Calculated properties

ZrIrAs (Imm2) by vdW-DF-cx → density of states within about 0.4 eV of the Fermi energy 0.427 states/eV per atom
Sc10Ga3Sb3 (P-62m), neutral Sc-on-Ga antisite, 32-atom cell, from the pure elements by hybrid DFT (HSE06) (remark: doubtful: it includes the strain energy of another functional's geometry) → defect formation enthalpy ΔH_f 3.03 eV
Ti5Co6Cu (Immm, No. 71) by PET-OMat-S (machine-learned potential) → incompressibility 163 GPa
VNi6Si (P4/mmm), neutral V-on-Ni antisite (next to 8 Ni, 2 Si and 2 V), 32-atom cell by hybrid DFT (HSE06) → density of states within about 0.4 eV of the Fermi energy 0.479 states/eV per atom